## 6-layer stack of BN in Ab Bc Ab Bc Ca Ab stacking, sites lettered from the bottom, anions in capitals
rev-vdW-DF2 with spin-orbit coupling results
remark: not checked against measurements
share of the valence band maximum on layer 6 from the bottom: 0.00 %
conduction band minimum relative to the vacuum above (at M): -1.599 eV
share of the conduction band minimum on layer 1 from the bottom: 0.00 %
share of the conduction band minimum on layer 2 from the bottom: 1 %
share of the conduction band minimum on layer 3 from the bottom: 6 %
share of the conduction band minimum on layer 4 from the bottom: 20 %